CN adsorbate layer on the mixed Ni–Si termination of NiSi(010) (axis convention b < a < c), surface cell area 1.16 nm² by optB88-vdW//rev-vdW-DF2 (remark: not checked against measurements; lies above a mixture of thinner and denser layers in rev-vdW-DF2) -> mean formation energy per adsorbate (8.7 per nm², against CH4(g), NH3(g) and H2(g)) 2.49 eV, mean formation energy per adsorbate (10.4 per nm², against CH4(g), NH3(g) and H2(g)) 2.79 eV
non-crystalline In–Ga–Zn oxide with [In]:[Ga]:[Zn] = 1:3:2, O atom (bonded to 2 Ga and 2 Zn; 2.97 Å from the defect) at an O vacancy holding two H (charge 0; as two H on metals; the missing O was bonded to 1 In, 1 Ga and 2 Zn; nearest metals Zn at 1.7 Å, Ga at 1.9 Å, Zn at 2.3 Å, In at 2.4 Å and Zn at 3.5 Å) by HSE06 on r2SCAN geometries (remark: such values missed their lab check; a learned potential made the glass) -> quadrupole coupling C_Q of ¹⁷O -2.57 MHz
P-substituted 2H-MoSe2 (P63/mmc, 1.56% of Se replaced, N_P = 5.0×10²⁰ cm⁻³), bulk layered material, ordered neutral dopants, lattice constants fixed at pristine r2SCAN+rVV10 values, SOC neglected by TASK on r2SCAN+rVV10 geometries (remark: not checked against measurements) -> Fermi level below the valence band edge (undoped host with as many holes in rigid bands) 0.254 eV, density of states at the Fermi level (undoped host with as many holes in rigid bands) 3.1e+21 per eV per cm³
non-crystalline In–Ga–Zn oxide with [In]:[Ga]:[Zn] = 1:2:1, Zn atom (neighbours O at 1.92, 1.95, 2.11 and 2.34 Å; H at 1.78 Å; nearest metal In at 3.22 Å; 1.78 Å from the defect) at interstitial H (charge 0; as H on metal; nearest metals Zn at 1.8 Å, Ga at 2.5 Å, Ga at 2.9 Å, Ga at 3.0 Å and Ga at 3.1 Å) by LAK on r2SCAN geometries (remark: a learned potential made the glass; the isotropic part lacks core polarization; this form is never the stable one in HSE06) -> isotropic ⁶⁷Zn hyperfine coupling -24.2 MHz, principal ⁶⁷Zn hyperfine value (smallest in size) -5.1 MHz, principal ⁶⁷Zn hyperfine value (middle in size) -32.9 MHz, principal ⁶⁷Zn hyperfine value (largest in size) -34.8 MHz